Formula	System	Theory	Remark	Result
Ce-doped polar orthorhombic HfO2 (Pca2₁) with Ce on 6.25% of cation sites	(111) film at -3% biaxial strain, one quasi-random Hf30Ce2O64 cell	r2SCAN+rVV10	-	average Bader charge per Ce atom 2.41 e; average Bader charge per Hf atom 2.72 e; average Bader charge per O atom -1.35 e
cerium-doped o-Hf0.5Zr0.5O2 (Pbcn), dopant content 6.25% of cation sites	clamped to the polar phase's (001) plane at 0% biaxial strain, in its own lowest orientation, one quasi-random Hf15Zr15Ce2O64 cell	r2SCAN+rVV10	-	average Bader charge per Ce atom 2.44 e; average Bader charge per Hf atom 2.74 e; average Bader charge per Zr atom 2.70 e; average Bader charge per O atom -1.35 e
polar orthorhombic (Pca21) Hf0.5Zr0.5O2 with Ce on 25% of the cation sites	stress-free, one quasi-random Hf12Zr12Ce8O64 cell	r2SCAN+rVV10	-	average Bader charge per Ce atom 2.41 e; average Bader charge per Hf atom 2.73 e; average Bader charge per Zr atom 2.69 e; average Bader charge per O atom -1.32 e
monoclinic (P21/c) ZrO2:Ce, 12.5% cation substitution, dopants in successive adjacent cation planes perpendicular to the polar phase's c direction	stress-free, Zr28Ce4O64 cell	r2SCAN+rVV10	-	average Bader charge per Ce atom 2.40 e; average Bader charge per Zr atom 2.68 e; average Bader charge per O atom -1.32 e
tetragonal (P42/nmc) ZrO2 with Ce on 6.25% of the cation sites	clamped to the polar phase's (001) plane at -2% biaxial strain, in its own lowest orientation, one quasi-random Zr30Ce2O64 cell	r2SCAN+rVV10	-	average Bader charge per Ce atom 2.41 e; average Bader charge per Zr atom 2.70 e; average Bader charge per O atom -1.34 e
tetragonal (P42/nmc) HfO2 with Ce on 12.5% of the cation sites	clamped to the polar phase's (111) plane at 0% biaxial strain, in its own lowest orientation, one quasi-random Hf28Ce4O64 cell	r2SCAN+rVV10	the tetragonal cell is distorted, and is tetragonal only on average	average Bader charge per Ce atom 2.41 e; average Bader charge per Hf atom 2.73 e; average Bader charge per O atom -1.35 e
Ce-doped polar orthorhombic Hf0.5Zr0.5O2 (Pca2₁) with Ce on 3.12% of cation sites	stress-free, one quasi-random Zr16Hf15CeO64 cell	r2SCAN+rVV10	-	average Bader charge per Ce atom 2.41 e; average Bader charge per Hf atom 2.73 e; average Bader charge per Zr atom 2.69 e; average Bader charge per O atom -1.35 e